DFT results

## bond scission of adsorbed Al(CH3)2F that gives Al(CH3)2* and F* on molybdenum (321)
harmonic transition-state theory on r2SCAN+rVV10//rev-vdW-DF2 results
remark: the same calculation in rev-vdW-DF2 missed its lab check on barriers
log10 of the forward rate constant in s⁻¹ at 200 °C: 10.7
log10 of the forward rate constant in s⁻¹ at 300 °C: 11.2
log10 of the forward rate constant in s⁻¹ at 400 °C: 11.5
log₁₀(k_−1/s⁻¹), reverse step, per site with θ = 1 for each reacting adsorbate, T = 300 °C: 7.4
reactive sticking coefficient at 300 °C (log10): 0.0

## the reaction CH2C(C)CH* → CH2CC* + CH* on Si-terminated tetragonal MoSi2(112)
harmonic transition-state theory on rev-vdW-DF2 results
remark: this method missed its lab check on barriers; the surface itself rearranges
log10 of the forward rate constant in s⁻¹ at 200 °C: -8.0
log10 of the forward rate constant in s⁻¹ at 300 °C: -4.2
log10 of the forward rate constant in s⁻¹ at 400 °C: -1.5
log₁₀(k_−1/s⁻¹), reverse step, per site with θ = 1 for each reacting adsorbate, T = 300 °C: -0.6

## decomposition CH3CHCH2* → CH3CHCH* + H* over Si-terminated IrSi(011), indexed with b < a < c
harmonic transition-state theory on optB88-vdW//rev-vdW-DF2 results
remark: the same calculation in rev-vdW-DF2 missed its lab check on barriers
log10 of the forward rate constant in s⁻¹ at 200 °C: 5.6
log10 of the forward rate constant in s⁻¹ at 300 °C: 6.9
log10 of the forward rate constant in s⁻¹ at 400 °C: 7.8
log₁₀(k_−1/s⁻¹), reverse step, per site with θ = 1 for each reacting adsorbate, T = 300 °C: 8.8
reactive sticking coefficient at 300 °C (log10): -2.0

## elementary step MoO2(NH2)Br* + H* → MoO2(NH2)* + HBr* on β-Mo2N(001) with mixed Mo/N termination
harmonic transition-state theory on rev-vdW-DF2 results
remark: this method missed its lab check on barriers; the program warned about an electronic state; probably too high; no saddle, and the path may rise further
log10(kf/s⁻¹) at 200 °C, per site at unit coverages: -12.0
log10(kf/s⁻¹) at 300 °C, per site at unit coverages: -7.3
log10(kf/s⁻¹) at 400 °C, per site at unit coverages: -4.0